Computed values

When SiCl4 adsorbed on bare 4H-SiC(11-20) (coverage 0.93 per nm², reacted: split into SiCl3 (on C and Si) and Cl (on Si), 1 Si-Cl bond opened) is calculated with RPBE-D3//r2SCAN+rVV10 (remark: the same calculation in r2SCAN+rVV10 missed its lab check; other products may be lower), the reactive chemisorption energy, gas-phase reference (negative = exothermic) is -2.87 eV.
We ran optB88-vdW//rev-vdW-DF2 on the reaction MoO2(acac)2(g) + chd(g) → Mo(s) + C6H6(g) + 4 CH3CHO(g) + 2 CO(g) (acac: acetylacetonate, chd: 1,3-cyclohexadiene) (remark: this method missed its lab check, putting depositions too far uphill) and found that its reaction energy (electronic) is 5.36 eV, its thermodynamic driving force as ΔG of reaction at 200 °C, each gas at 1 bar is 0.96 eV, its thermodynamic driving force as ΔG of reaction at 300 °C, each gas at 1 bar is 0.13 eV and its thermodynamic driving force as ΔG of reaction at 400 °C, each gas at 1 bar is -0.69 eV.
We ran rev-vdW-DF2 on the Si-terminated hexagonal MoSi2(10-11) surface with a layer of adsorbed H atoms (1.07 nm² cell) (remark: lies above a mixture of thinner and denser layers in rev-vdW-DF2) and found that its work function Φ at 9.4 nm⁻² is 4.72 eV and its mean atoms-in-molecules (Bader) net charge per adsorbate at 9.4 per square nanometre is -0.58 e.
When gaseous Zr(SMe)4⁺ (doublet, cation of: tetrakis(methanethiolato)zirconium) is calculated with ωB97X-D3(BJ), the Hirshfeld charge of the zirconium atom is 0.52 e, the least positive Hirshfeld charge on one methanethiolato ligand is 0.07 e, the most positive Hirshfeld charge on one methanethiolato ligand is 0.18 e, the Hirshfeld spin density on Zr is 0.00, the lowest Hirshfeld spin population on one methanethiolato ligand is 0.00 and the highest Hirshfeld spin population on one methanethiolato ligand is 0.52.
When the perfect 60° dislocation in ZnTe (F-43m) (Burgers vector 1/2⟨110⟩, line along ⟨110⟩, glide plane (111), lowest core structure found, dipole array with cores 20 Å apart) is calculated with dielectric-dependent r2SCAN hybrid on r2SCAN geometries (remark: not checked against measurements; a split core, whose energy depends on the cell), the dislocation line energy (core + elastic), average of the Te and Zn cores is 0.720 eV/Å.
We ran HISS on missing O atom near the interface of amorphous SiO2 with amorphous InGaZnO4 (3.3 Å into the amorphous InGaZnO4 from interface 1, at a site bonded to 1 Ga + 1 In + 2 Zn) (remark: one site in one model; shallow levels aren't counted; includes a wider rearrangement of the stack; a lower structure may be missing) and found that its most stable defect charge state with the Fermi energy at the amorphous InGaZnO4 valence-band edge is 2 e and its stable charge state with the Fermi level at the conduction band minimum of a-InGaZnO4 is 0.00 e.
When MoOCl4 on an otherwise clean Rh(111) surface (coverage 1.01 per nm², reacted: split into MoOCl2 (on Rh) and 2 × Cl (on Rh), 2 Mo-Cl bonds opened) is calculated with vdW-DF2 (remark: the same calculation in r2SCAN+rVV10 missed its lab check; other products may be lower), the reactive chemisorption energy, gas-phase reference (negative = exothermic) is -3.00 eV.
We ran harmonic transition-state theory on rev-vdW-DF2 on the reaction cyclo[C(CCH)CCHCHCH]* → cyclo[C(C)CCHCHCH]* + CH* on Al/Ni-terminated NiAl(110) (remark: this method missed its lab check on barriers) and found that its log10 k_fwd (s⁻¹) at 200 °C is -2.6, its log10 k_fwd (s⁻¹) at 300 °C is 0.1, its log10 k_fwd (s⁻¹) at 400 °C is 2.0 and its log10 of the backward rate constant in site⁻¹ s⁻¹ at 300 °C and unit coverages is 5.5.
When an O atom (bonded to 2 Ga and 1 Zn at 1.82 to 1.99 Å) in amorphous phase of In-Ga-Zn-O with 2:2:1 cation stoichiometry (defect-free, quenched sample 7) is calculated with LAK on r2SCAN geometries (remark: such values missed their lab check; a learned potential made the glass), the oxygen-17 quadrupolar coupling C_Q is 4.76 MHz.
We ran r2SCAN+rVV10 on the ligand transfer O* + Hhfac → O-H* + hfac*, which hands hfac to a top Co atom (originally bonded to 5 O) on adsorbate-free CoO(100) (1.42 nm² cell) (remark: not checked against measurements; no saddle was found) and found that its activation energy from the initial state is 0.00 eV.
When the gas-phase reaction SeH(OMe) → SeH2 + HCHO is calculated with transition-state theory on PBE0-D3(BJ)//ωB97M-V (remark: not checked against measurements), the log10 k∞ (s⁻¹) at 200 °C is -14.7, the log10 k∞ (s⁻¹) at 300 °C is -10.0 and the log10 k∞ (s⁻¹) at 400 °C is -6.6.
We ran r2SCAN+rVV10//rev-vdW-DF2 on CH2C* on Ir(211) (remark: the same calculation in rev-vdW-DF2 missed its lab check) and found that its ΔE_form (ref. CH4(g) and H2(g)) is 1.42 eV.
We ran PBE0-D3(BJ)//ωB97X-D3(BJ) on gaseous CoF2(NH2) (name: amidodifluorocobalt) (remark: not checked against measurements; a ground state's spin is unsure) and found that its adiabatic ionisation energy is 10.01 eV.
When the reaction Ru(chd)(CO)3 → Ru(chd)(CO)2* + CO (neutral ligand's displacement; chd = 1,3-cyclohexadiene) on hydroxylated α-Al2O3(0001) with 15.3 bridging OH/nm² (1.37 nm² cell) is calculated with rev-vdW-DF2//r2SCAN+rVV10 (remark: not checked against measurements; a higher saddle may lie on the way; a lower path may exist; the saddle may be that of another motion), the activation energy from the adsorbed state is 1.99 eV, the apparent activation energy (TS relative to the separated reactants) is 1.35 eV, the reverse barrier height with respect to the products in their adsorbed state is 0.22 eV and the effective energy barrier including the desorption step (largest climb from any state to any later state) is 2.01 eV.
When interstitial S at the 1/2⟨111⟩ screw dislocation in W (Im-3m) (Burgers vector 1/2⟨111⟩, line along ⟨111⟩, one defect per 8.2 Å of line) is calculated with PBEsol, the bulk value of the shortest S bond length is 2.12 Å and the Lowdin charge of S, bulk is 0.38 e.
We ran PBE0-D3(BJ)//ωB97X-D3(BJ) on the VOCl2 + HCl abstraction channel of the gas-phase H + VOCl3 reaction (remark: the same calculation in ωB97M-V missed its lab check on activation energies; a lower saddle may exist) and found that its activation enthalpy at 298 K relative to the separated reactants on the doublet surface is 6.5 kJ/mol.
We ran HSE06-D3(BJ)//r2SCAN+rVV10 on the etch step (*NH)3SiF + H(g) → (*NH)2SiF• + *NH2 (H• breaking the Si-N back bond, from the N side; NH in place of three of the site's O neighbours) on α-cristobalite SiO2(101) with 4.9 Q3 silanols per nm² (1.63 nm² cell) (remark: this method missed its lab check on barriers; semilocal DFT tends to lower or remove radicals' barriers; the saddle covers only part of the step) and found that its activation energy from the adsorbed state is 0.90 eV, its energy of the transition state relative to the isolated reactants is 0.93 eV, its reverse barrier from an intermediate is 0.69 eV and its highest overall barrier between any state and a later state on the energy profile is 0.93 eV.
When the gas-phase ion-pair formation e⁻ + Al(O)Me → AlMe⁺ + O⁻ + e⁻ is calculated with r2SCAN-D4//ωB97X-D3(BJ) (remark: not checked against measurements), the thermochemical onset at 0 K is 11.49 eV.
When Hf0.5Zr0.5O2:Gd,Ga (P21/c monoclinic), Gd on 3.12% and Ga on 3.12% of cation sites, compensating vacancies on 1.56% of O sites (stress-free, one quasi-random Hf15Zr15GdGaO63 cell) is calculated with r2SCAN+rVV10 (remark: not checked against measurements), the mean electronic dielectric constant is 4.68.
When LuNiSi2 (Cmcm) (r2SCAN structure, axes a < c < b) is calculated with HSE06 + Boltzmann transport with a constant mean free path (remark: the same calculation in r2SCAN missed its lab check; a component's sign depends on the scattering that is assumed), the 295 K ordinary Hall coeff. (low field, B along a, − for electrons, + for holes) is 4.21 ×10⁻¹⁰ m³/C, the ordinary Hall coefficient for B ∥ b and ωcτ ≪ 1 at 295 K (RH < 0 for electrons) is 0.907 ×10⁻¹⁰ m³/C, the weak-field ordinary Hall constant at 295 K for a c-axis field (positive if hole-like) is 0.378 ×10⁻¹⁰ m³/C and the ordinary ⟨RH⟩ (295 K, B → 0, orientation average) is 1.83 ×10⁻¹⁰ m³/C.
We ran HSE06 on regular Hf-O bond near the a-HfO2/a-InGa3Zn2O8 interface (3.0 Å into the amorphous HfO2 from interface 1, total charge 0, reaction: Hf-O + H2 → Hf-H + H-O) (remark: one path at one site in one model; not checked against measurements) and found that its apparent reaction barrier measured from the isolated neutral site and gaseous H2 is 1.73 eV.
We ran transition-state theory on r2SCAN+rVV10 on the reaction C3H9OSi* + H2 → C3H10OSi + H* at a full inhibitor layer of (dimethylamino)trimethylsilane (bound by SiMe3(NMe2) + H* → SiC3H9* + C2H7N; 2.7 per nm²) on Mo native oxide, modeled as a-MoO3 with 4.1 OH/nm² (1.46 nm² cell, gas at 10 Pa) (remark: this method missed its lab check on layers' densities and losses; a higher saddle may lie on the way; one patch of a glass that a learned potential made; the loss may only thin the layer) and found that its log10 of the net rate per site in s⁻¹ at 150 °C, for this reaction in the absence of competing ones is -13.6, its log10 of the net rate per site in s⁻¹ at 250 °C, for this reaction in the absence of competing ones is -10.5, its log10 of the net rate per site in s⁻¹ at 350 °C, for this reaction in the absence of competing ones is -8.4 and its log10 of the net rate per site in s⁻¹ at 450 °C, for this reaction in the absence of competing ones is -6.9.
We ran ωB97M-V/C-PCM//B3LYP-D4 on the solution reaction HF + Si(OH)3(OGe(OH)3) → SiF(OH)3 + Ge(OH)4 (solvent: water) (undissociated molecules at 1 mol/L in pure water, no explicit solvent) (remark: checked against only a few measurements) and found that its Gibbs free energy of reaction at 25 °C is -31.8 kJ/mol.
When O2 adsorbed on Ru(0001) precovered with 2.9 tmm per nm² (1.02 nm² cell, tmm: trimethylenemethane) is calculated with RPBE//rev-vdW-DF2 (remark: the same calculation in rev-vdW-DF2 missed its lab check on clean surfaces; an adsorbed state may be short-lived), the ΔE_ads (negative for stable adsorption) is -1.03 eV.